Computed values

r2SCAN+U run on monoclinic BaFeInO4 [Pc, no. 7] finished: theoretical smallest direct band-gap energy Eg,dir = 2.05 eV
r2SCAN+U run on tetragonal CuCdO2 [P4/mmm, no. 123] finished: theoretical smallest direct band-gap energy Eg,dir = 1.40 eV
r2SCANh run on Rb2CuS2 [Immm] finished: theoretical smallest direct band-gap energy Eg,dir = 1.38 eV, ρ_calc = 3.80 g/cm³, energy relative to competing phases = 85 meV/atom
DFT-HSE06 run on rhombohedral boron oxide (B2O3) [R3, no. 146] finished: theoretical smallest direct band-gap energy Eg,dir = 8.23 eV
DFT-r2SCAN run on monoclinic CaCdVO3Te [P21/m, no. 11] finished: theoretical smallest direct band-gap energy Eg,dir = 1.01 eV
DFT-HSE06 run on cubic Cs6MgGe6Si2 [Pa-3, no. 205] finished: theoretical smallest direct band-gap energy Eg,dir = 2.20 eV, ρ_calc = 3.41 g/cm³, energy relative to competing phases = 9 meV/atom
DFT-HSE06 run on Fr5BiH2 [I4/mcm] finished: theoretical smallest direct band-gap energy Eg,dir = 0.66 eV
DFT-r2SCAN run on monoclinic Cu2GeO5 [C2/c, no. 15] finished: theoretical smallest direct band-gap energy Eg,dir = 0.85 eV
DFT-HSE06 run on Sr2AlAsO6 [Fm-3m] finished: theoretical smallest direct band-gap energy Eg,dir = 3.26 eV, theoretical energy gap including spin-orbit interaction = 3.26 eV
DFT-HSE06 run on tetragonal Na2Li2Mn2P2S [I4mm, no. 107] finished: theoretical smallest direct band-gap energy Eg,dir = 2.00 eV
DFT-HSE06 run on SrZn2O(TeO3)2 [R32] finished: theoretical smallest direct band-gap energy Eg,dir = 3.90 eV
DFT-r2SCAN run on triclinic ZrMoO4 [P-1, no. 2] finished: theoretical smallest direct band-gap energy Eg,dir = 0.68 eV